| Formula | Space group | System | Method | Remark | Result |
|---|---|---|---|---|---|
| glassy InGaZnO₄ | - | In atom (neighbours O at 2.04, 2.14, 2.17 and 2.51 Å; H at 1.72 Å; nearest metal Zn at 3.09 Å; 1.72 Å from the defect) at an O vacancy holding one H (charge -1; as H on metal; the missing O was bonded to 2 In and 1 Zn; nearest metals In at 1.9 Å, Zn at 2.2 Å, In at 2.2 Å, Ga at 3.3 Å and Ga at 3.6 Å) | LAK ΔSCF on r2SCAN geometries | not checked against measurements; a learned potential made the glass; it may ionize in a larger cell; metals trap two of the electrons, and in HSE06 such forms are almost never as stable as charge +1; includes a lasting rearrangement of the glass; without the cell's charged background, about 0.2 eV higher per unit of positive charge | core-level In 3d binding-energy shift (relative to its element's mean in the defect-free film) -0.35 eV |
| amorphous Al2O3 with 7.2 OH per nm² | - | surface O atom (bonded to H and 2 Al; donating an H bond to O; 2.5 Å below the adsorbate-free surface's top heavy atom) beside intact adsorbed TiBr4, coverage 0.90 per nm² | r2SCAN on r2SCAN+rVV10 geometries | one small patch, and a learned potential made the glass; the surface is metastable, as it has a lower form; partly dissociated, with a bond stretched by over 18%; a bond of the surface opens | Bader charge of O (ground state) -1.57 e; Bader charge of O (with the core hole, counting its charge) -0.92 e |
| Si(100)(2×1) with two F atoms per dimer (one on each Si) | - | etch step (*Si)2(*SiF)Si• + CH2F2(g) → (*Si)2(*SiF)SiF + CH2F(g) (the dangling bond taking F from CH2F2), 1.18 nm² cell | transition-state theory on r2SCAN+rVV10 | this method missed its lab check on barriers; semilocal DFT tends to lower or remove radicals' barriers | log10 of the rate of crossing the barrier in s⁻¹ (from the gas at 1 Torr, per free site, 25 °C) -4.6; log10 of the rate of crossing the barrier in s⁻¹ (from the gas at 1 Torr, per free site, 250 °C) -1.4; log10 of the rate of crossing the barrier in s⁻¹ (from the gas at 1 Torr, per free site, 600 °C) 0.5; log10 of the rate constant of crossing the barrier in s⁻¹ (from the adsorbed state, 25 °C) -0.7; log10 of the rate constant of crossing the barrier in s⁻¹ (from the adsorbed state, 250 °C) 5.2; log10 of the rate constant of crossing the barrier in s⁻¹ (from the adsorbed state, 600 °C) 8.4 |
| the reaction Rh(C2H4)2(Cp)* → Rh(C2H4)(Cp)* + C2H4* on Si-terminated MnP-type RhSi(011) (axes b < a < c) | - | - | rev-vdW-DF2 | this method puts whole depositions too far uphill | reaction energy (each species adsorbed separately) -1.66 eV |
| Cu solute at the (11-24)[1-100] STGB in hcp Ru | - | substituting for Ru, 1.55 solute atoms per nm² | LAK + Landauer transport | the same calculation in r2SCAN missed its lab check on pure metals' clean boundaries; may not be converged | specific resistance added to the clean boundary's -0.054 fΩ m²; specific resistance 0.694 fΩ m²; mean electron reflection probability 55.1 %; Landauer conductance per area 0.7934 ×10¹⁵ S/m² |
| gas-phase ligand exchange SiH3N(CH3)2 + AlH3 → SiH4 + AlH2(N(CH3)2) | - | - | CCSD(T)//ωB97X-D3(BJ) | not checked against measurements | activation enthalpy at 298 K (from separated reactants, singlet path) -45.3 kJ/mol |
| amorphous SiO2 with 4.1 OH per nm² | - | inhibitor layer of (tert-butyl)(dimethylamino)dimethylsilane (bound by SiMe2(tBu)(NMe2) + H* → SiC6H15* + C2H7N), 1.45 nm² cell | optB88-vdW//r2SCAN+rVV10 | r2SCAN+rVV10 missed its lab check on layers' densities and losses; one patch of a glass that a learned potential made; the slab has a lower form | reaction energy per added molecule (from 0 to 0.7 per nm²) -1.30 eV; reaction energy per added molecule (from 0.7 to 1.4 per nm²) -1.16 eV; reaction energy per added molecule (from 1.4 to 2.1 per nm²) -0.95 eV; reaction energy per added molecule (from 2.1 to 2.8 per nm²) -0.22 eV |
| a free-standing (111) film of 5 cation layers cut from polar orthorhombic (Pca21) ZrO2 | - | polar axis c, at -1.5% biaxial strain, with 1 × (OH⁻ added on the positive face and H⁺ added on the negative face) per 44 Å² cell | r2SCAN+rVV10 | not checked against measurements; sensitive to the arrangement of H; the k-mesh can miss a band edge | electron affinity (from the bulk band edge, polarization's positive face) 2.38 eV; electron affinity (from the bulk band edge, polarization's negative face) 2.16 eV |
| freestanding MoSi₂N₄ monolayer with one Si vacancy | - | - | rev-vdW-DF2 | a carrier spreads over the cell; not checked against measurements | formation energy when neutral (from diamond-structure Si) 9.20 eV |
| initially bare Al(110), after adsorbing 4.4 F per nm² | - | reaction 1/2 F2(g) → F(surface), 0.90 nm² cell | rev-vdW-DF2//r2SCAN+rVV10 | r2SCAN+rVV10 missed its lab check; a rebuilt layer, which a real surface needn't reach | mean reaction energy (from zero up to this coverage) -4.51 eV; mean reaction energy (from 2.2 per nm² up to this coverage) -4.70 eV |
| 3C-silicon carbide | - | B_C defect, 3C polytype, charge +1, spin 1, about C3v symmetry, nucleus: Si with 3 C at 1.89 Å and 1 B at 1.93 Å, 1.93 Å from the atom with the most spin | r2SCAN on HSE06 geometries | the ground state is unsure | net spin on the atom (in its Voronoi cell) -0.002 electrons |
| the first transition state in the aqueous cleavage of the Si-Cl bond of Si(SiH3)3-Cl (a cluster model of silicon after a halogen's etch) by water (helped by HF) | - | 3 further explicit waters, etchant at 1 mol/L, associative path; at this point: Si-O forms | B3LYP-D4/C-PCM | the vibrations don't confirm a saddle | Si-Cl distance (bond to the leaving group) 2.229 Å; magnitude of the imaginary frequency 24 cm-1; Si-O distance (forming bond) 2.497 Å; angle between the forming bond and the bond to the leaving group 178 degrees |
| rhombohedral tin triphosphide | R-3m | r2SCAN structure | LAK + Boltzmann transport with a constant mean free path | the same calculation in r2SCAN missed its lab check | apparent carrier density from the size of the mean Hall coefficient at 295 K 2.79 ×10²² cm⁻³; Hall mobility at 295 K per nm of mean free path 0.806 cm²/(V s) |
| PtTe2 | P-3m1 | r2SCAN structure | PBEsol + Boltzmann transport with a constant mean free path | the same calculation in r2SCAN missed its lab check; without dispersion, so weakly bound layers or chains may lie too far apart | ordinary weak-field Hall coefficient at 295 K (negative if electron-like) (field along a) -9.00 ×10⁻¹⁰ m³/C; ordinary weak-field Hall coefficient at 295 K (negative if electron-like) (field along c) -7.38 ×10⁻¹⁰ m³/C; ordinary weak-field Hall coefficient at 295 K (negative if electron-like) (averaged over directions) -8.46 ×10⁻¹⁰ m³/C |
| surface reaction Ta(NH₂)Br₂(ads) + H(ads) → Ta(NH₂)Br(ads) + HBr(ads) on N-terminated ε-TaN(10-11) | - | - | harmonic transition-state theory on r2SCAN+rVV10//rev-vdW-DF2 | the same calculation in rev-vdW-DF2 missed its lab check on barriers; no saddle, and the path may rise further | log10 of the forward rate constant in s⁻¹ (200 °C, per site at unit coverages) -22.0; log10 of the forward rate constant in s⁻¹ (300 °C, per site at unit coverages) -15.7; log10 of the forward rate constant in s⁻¹ (400 °C, per site at unit coverages) -11.3; log10 of the backward rate constant in s⁻¹ (300 °C, per site at unit coverages) 3.7 |
| N adatom on Cu(111) | - | - | rev-vdW-DF2 | - | net Bader charge on the adsorbate -0.90 e; work function change on adsorption (one adsorbate per 0.9 nm²) 0.23 eV; highest harmonic wavenumber of the adsorbate 472 cm-1 |